DFT results

| Formula | Case | Functional | Remark | Ionization potential (IP) [eV] |
|---|---|---|---|---|
| InS (indium(II) sulfide) | atomically thin sheet | rVV10 | - | 6.50 |
| MoSTe | atomically thin sheet | LDA | doubtful | 4.71 |
| PtS$_{2}$ (platinum disulphide) | atomically thin sheet, two monolayers stacked with a 180° twist, sulfur above sulfur | rev-vdW-DF2 | - | 6.19 |
| ZrSSe | sheet | LDA | doubtful | 5.87 |
| WSSe | atomically thin sheet | LDA | doubtful | 5.86 |
| WSTe | atomically thin sheet, parallel-stacked bilayer, S on top of W | PBE+D3(BJ) | doubtful | 3.20 |
| GaS (gallium monosulfide) | atomically thin sheet, parallel-stacked bilayer, S on top of S | optB88-vdW | - | 6.04 |
| Bi$_{2}$Se$_{2}$Te | atomically thin sheet, two monolayers stacked with a 180° twist, selenium above selenium | LDA | - | 5.87 |